Simulation summary

Calculations on the etch reaction LaCl3(s) + 3 H(Me2amd)(g) → La(Me2amd)3(g) + 3 HCl(g) (Me2amd = N,N'-dimethylacetamidinate) of solid LaCl₃ in P63/m with rev-vdW-DF2//r2SCAN+rVV10 (remark: only r2SCAN+rVV10 has a lab check's verdict) yield an overall reaction energy per atom removed of 4.68 eV. Calculations on AlSb (F-43m) at a substitutional Sn doping level of 2.7×10²⁰ cm⁻³ (Al-site dopant fraction x = 1.56%) (periodic array of neutral dopants, at the undoped r2SCAN+rVV10 lattice, no spin-orbit coupling) with TASK on r2SCAN geometries (remark: not checked against measurements) yield an energy of the conduction valley at L relative to the band edge (undoped host) of 0.373 eV, a change on doping in the energy of the conduction valley at L relative to the band edge of -0.006 eV, an energy of the conduction valley at Γ relative to the band edge (undoped host) of 0.956 eV and a change on doping in the energy of the conduction valley at Γ relative to the band edge of -0.027 eV.